Calculated properties

| crystal | symmetry | system | theory | p-type Fermi surface complexity factor N<sub>v</sub>*K* at 10²⁰ cm⁻³ and 300 K | power factor S²σ at optimal hole doping at 300 K for a relaxation time of 10 fs [μW/(cm K²)] | maximum p-type power factor along the best axis at 300 K (τ = 10 fs) [μW/(cm K²)] | thermoelectric power factor (PF) anisotropy ratio, best/worst axis, with hole doping optimised for the best axis (T = 300 K) |
|---|---|---|---|---|---|---|---|
| Ba<sub>2</sub>ZnAs<sub>2</sub> | No. 72 | temperature: 300, doping: 20 | r²SCAN | 13.0 | 38.3 | 77.2 | 8.1 |